{"formula": "LaTaO4", "sg": "C2/c", "case": "neutral Va_O (4-fold site), relative to the pure elements, supercell of 24 atoms", "xc": "vdW-DF-C09", "remark": "doubtful: it includes the strain energy of another functional's geometry", "energy of formation [eV]": 6.46}
{"formula": "Nb4AsP3", "sg": "Pmm2", "case": "neutral Va_Nb (site 1 of 4), relative to the pure elements, supercell of 32 atoms", "xc": "PBEsol", "energy of formation [eV]": 4.92}
{"formula": "K6Si2O7", "sg": "P21/c", "case": "neutral Va_O (site 4 of 4), relative to the pure elements, supercell of 30 atoms", "xc": "r²SCAN", "energy of formation [eV]": 6.18}
{"formula": "GaAl5P2As4", "sg": "Cm", "case": "neutral Va_Al (site 2 of 3), relative to the pure elements, supercell of 36 atoms", "xc": "PBE", "energy of formation [eV]": 4.40}
{"formula": "Ga3As2P", "sg": "I-4m2", "case": "neutral Va_Ga (next to 2 As and 2 P), relative to the pure elements, supercell of 30 atoms", "xc": "PET-OMAD-S (machine-learned potential)", "energy of formation [eV]": 3.53}
{"formula": "Ba3P4", "sg": "Cc", "case": "neutral Ba interstitial, 28-atom cell, P-rich", "xc": "PBEsol", "remark": "doubtful: it includes the strain energy of another functional's geometry", "energy of formation [eV]": 3.22}
{"formula": "Zn2Hg2S3Se", "sg": "Pmm2", "case": "neutral Va_S (site 2 of 2), relative to the pure elements, supercell of 32 atoms", "xc": "r²SCAN", "remark": "doubtful: it includes the strain energy of another functional's geometry", "energy of formation [eV]": 1.68}
{"formula": "Nb3AlC2", "sg": "P63/mmc", "case": "neutral Va_Al, relative to the pure elements, supercell of 48 atoms", "xc": "r²SCAN+D3(BJ)", "energy of formation [eV]": 3.47}
{"formula": "wurtzite MgTe", "sg": "P63mc", "case": "neutral Li_i, Te-rich limit, 36-atom supercell", "xc": "SCAN", "remark": "doubtful: it includes the strain energy of another functional's geometry", "energy of formation [eV]": 0.96}
{"formula": "Cd2TeSe", "sg": "C222", "case": "neutral Va_Te, biaxially strained by -3.6% in the (110) plane ({100} in cubic notation), cell of 32 atoms, elemental reference states", "xc": "r²SCAN", "remark": "doubtful: it includes the strain energy of another functional's geometry", "energy of formation [eV]": 2.27}
{"formula": "rhombohedral B4C", "case": "neutral Va_B (next to 6 B), C-rich limit, 60-atom supercell", "xc": "SevenNet-l3i5 (machine-learned potential)", "energy of formation [eV]": 2.90}
{"formula": "Ti2CN", "sg": "Amm2", "case": "neutral Va_N (site 2 of 3), relative to the pure elements, supercell of 24 atoms", "xc": "MACE-MPA-0 (machine-learned potential)", "energy of formation [eV]": 3.11}
{"formula": "Sr2NCl", "sg": "R-3m", "case": "neutral Sr vacancy, under +1% of biaxial strain in the (0001) plane, 28-atom cell, from the pure elements", "xc": "r²SCAN", "remark": "doubtful: it includes the strain energy of another functional's geometry", "energy of formation [eV]": 4.24}
{"formula": "InGaZnO4", "sg": "R3m", "case": "neutral Zn_Ga, relative to the pure elements, supercell of 28 atoms", "xc": "PBEsol", "energy of formation [eV]": 2.64}
{"formula": "WMoSe4", "sg": "P-6m2", "case": "neutral Va_Mo, relative to the pure elements, supercell of 24 atoms", "xc": "LDA", "remark": "doubtful: it includes the strain energy of another functional's geometry", "energy of formation [eV]": 5.45}
{"formula": "CoNiSi4", "sg": "R-3m", "case": "neutral Si_Co, relative to the pure elements, supercell of 24 atoms", "xc": "r²SCAN", "energy of formation [eV]": 3.91}
{"formula": "MgCuAs", "sg": "P4/nmm", "case": "neutral As_i, relative to the pure elements, supercell of 24 atoms", "xc": "PBE", "energy of formation [eV]": 3.01}
{"formula": "Hf2CuAl3", "sg": "R-3m", "case": "neutral Al vacancy, 24-atom cell, from the pure elements", "xc": "PBE", "energy of formation [eV]": 2.60}
{"formula": "ZrNCl", "sg": "R-3m", "case": "neutral Zr interstitial, 24-atom cell, from the pure elements", "xc": "MACE-MPA-0 (machine-learned potential)", "remark": "doubtful: it includes the strain energy of another functional's geometry", "energy of formation [eV]": 2.94}
{"formula": "WMoP2Cl2", "sg": "P3m1", "case": "neutral Va_P (next to 3 W), relative to the pure elements, supercell of 24 atoms", "xc": "PBE+D3(BJ)", "energy of formation [eV]": 2.76}
{"formula": "Cd5Hg2SeTe6", "sg": "Imm2", "case": "neutral Cd_i, relative to the pure elements, supercell of 28 atoms", "xc": "r²SCAN+D3(BJ)", "remark": "doubtful: it includes the strain energy of another functional's geometry", "energy of formation [eV]": 1.06}
{"formula": "TiMoPd2Si4", "sg": "P4/mmm", "case": "neutral H_i, relative to the pure elements, supercell of 32 atoms", "xc": "PBEsol", "energy of formation [eV]": 0.60}
{"formula": "LiSr2CoN2", "sg": "P42/mnm", "case": "neutral Va_N, relative to the pure elements, supercell of 24 atoms", "xc": "PBE", "energy of formation [eV]": 2.78}
{"formula": "MoSSe", "sg": "Cm", "case": "neutral Va_Mo (next to 2 S and 4 Se), relative to the pure elements, supercell of 24 atoms", "xc": "MACE-MPA-0+D3(BJ) (machine-learned potential)", "energy of formation [eV]": 4.26}
{"formula": "NbMoGe4", "sg": "Pmc21", "case": "neutral Va_Nb, relative to the pure elements, supercell of 24 atoms", "xc": "PBEsol", "energy of formation [eV]": 3.17}
{"formula": "Cd2AsPSe6", "case": "neutral Cd vacancy (site 2 of 2) in a sheet, 30-atom cell, from the pure elements", "xc": "WC", "remark": "doubtful: it includes the strain energy of another functional's geometry", "energy of formation [eV]": 2.70}
{"formula": "TaW3Se8", "sg": "Pmm2", "case": "neutral Se vacancy (site 3 of 4), 24-atom cell, from the pure elements", "xc": "optB88-vdW", "remark": "doubtful: it includes the strain energy of another functional's geometry", "energy of formation [eV]": 2.96}
{"formula": "MoWN2", "sg": "P-6m2", "case": "neutral Va_Mo, relative to the pure elements, supercell of 32 atoms", "xc": "PBEsol", "energy of formation [eV]": -0.39}
{"formula": "In4P2AsSb", "sg": "R3m", "case": "neutral Va_P (site 2 of 2), relative to the pure elements, supercell of 32 atoms", "xc": "PBE", "energy of formation [eV]": 1.95}
{"formula": "Hf2GeSiTe2", "sg": "P-4m2", "case": "neutral O interstitial, 24-atom cell, from the pure elements", "xc": "PBE", "remark": "doubtful: it includes the strain energy of another functional's geometry", "energy of formation [eV]": -2.10}
{"formula": "Re", "sg": "P63/mmc", "case": "neutral Re_i, relative to the pure elements, supercell of 36 atoms", "xc": "PET-MAD-S 1.6 (machine-learned potential)", "energy of formation [eV]": 7.90}
{"formula": "Si3CGe2", "sg": "P3m1", "case": "neutral Si_C, relative to the pure elements, supercell of 24 atoms", "xc": "PBE", "remark": "doubtful: it includes the strain energy of another functional's geometry", "energy of formation [eV]": -1.66}